Computed values

[r2SCAN meta-GGA] Ca₂PdPtIn₁₂ intermetallic (I4/mmm, tetragonal): density = 7.191 g/cm³, mean distance to the nearest neighbour = 2.869 Å, mean distance from Pd to its 8 nearest neighbours = 2.785 Å, mean distance from Pt to its 8 nearest neighbours = 2.790 Å
[DFT (PBEsol)] La2NiAgZn (P21/m), Li substituting for Ag, 25% Li: density of states within about 0.4 eV of the Fermi level = 0.798 states/eV per atom
[r²SCAN-L] V₆FeIr intermetallic (Pm3̄, cubic), substitutional Al on the Fe site, 1/4 substitution (remark: doubtful: it includes the strain energy of another functional's geometry): substitution energy = -0.29 eV
[DFT (PBEsol)] Hg₄SeS₃ (Cm, monoclinic): elastic Debye temperature = 157.6 K
[GAM] BaCaAg₂Zn₂ intermetallic (P3̄m1, trigonal), (112̄0) surface, thickness t = 4.7 Å (remark: doubtful: it includes the strain energy of another functional's geometry): surface energy = 0.56 J/m2
[WC] Sn5Se5S (C2/m), (010) surface, 8.7 Å film: density of states within about 0.2 eV of the Fermi level = 0.395 states/eV per atom
[MS0] Hf2TiN (Immm), (010) surface, 8.1 Å film: density of states within about 0.2 eV of the Fermi level = 0.689 states/eV per atom
[WC] vanadium dioxide (Pbca, orthorhombic) (remark: doubtful: it includes the strain energy of another functional's geometry): formation energy = -2.51 eV/atom; vs expt.: VO2 (P21/c): formation enthalpy -715.5 kJ/mol, or -2.472 eV/atom (298 K)
[rev-vdW-DF2] Fe₃Sn₇ intermetallic (Im3̄m, cubic), neutral B in an interstitial position, supercell size: 40 atoms, chemical potential limit: Fe-rich (remark: doubtful: it includes the strain energy of another functional's geometry): formation energy = 1.76 eV
[PET-MAD-S 1.6 (machine-learned potential)] CaMg5Cu2 (Immm): volume = 21.7 Å³/atom
[r²SCAN+D4] LaAg2Zn (R-3m): formation energy = -0.21 eV/atom
[MS-PBEl] RuCo2Ni3Al6 (P2/m), (100) surface, 18.1 Å film (remark: doubtful): work function = 4.67 eV
[Hartree-Fock] Mg2CrCo3S8 (R-3m) (remark: not the ground state): largest spin moment on one atom = 3.040 μB
[PET-MAD-S 1.6 (machine-learned potential)] Fr₂NaLi₃P₂ (francium sodium lithium phosphide) (Pm, monoclinic): volume = 27.2 Å³/atom
[r2SCAN meta-GGA] EuHg (Pm-3m): density of states within about 0.4 eV of the Fermi level = 2.161 states/eV per atom, spin polarisation near the Fermi level = 70.93 %, largest spin moment on one atom = 6.942 μB
[HSE06 hybrid DFT] chromium (Pm3̄n, cubic), substitutional Ni impurity (14-fold site), 1/32 substitution: density of states within about 0.4 eV of the Fermi level = 0.475 states/eV per atom
[r²SCAN+rVV10] AgIn₈ intermetallic (I4/mmm, tetragonal), (100) surface, thickness t = 14.7 Å (remark: doubtful: it includes the strain energy of another functional's geometry): surface energy = 0.58 J/m2
[DFT (PBEsol)] Sc₃O (scandium oxide) (R3̄c, rhombohedral), (101̄0) surface, thickness t = 8.1 Å: calculated band gap = 0.00 eV
[r²SCAN+SOC] Sc4Pt2AuAg (R-3m), neutral Pt vacancy, 32-atom cell: density of states within about 0.4 eV of the Fermi level = 0.673 states/eV per atom
[HSE06 hybrid DFT] Ti₂TaBi intermetallic, (110) slab, thickness: approx. 12 Å: work function = 4.21 eV
[PET-MAD-S 1.6 (machine-learned potential)] SnAuScS₂Se(010) surface (Cmcm, orthorhombic), thickness t = 14.0 Å: surface energy = 0.24 J/m2
[DFT (PBEsol)] V₃C₂ (vanadium carbide) (Cmcm, orthorhombic), substitutional Fe on the vanadium site (4-fold site), 1/18 substitution: density of states within about 0.4 eV of the Fermi level = 0.587 states/eV per atom
[vdW-DF-cx] TaCsSBr₄(100) surface (C2, monoclinic), thickness t = 16.9 Å: ionization energy = 6.53 eV
[r2SCAN meta-GGA] Tl2ZrSe3 (P21/m), (010) surface, 4.0 Å film: surface energy = 0.26 J/m2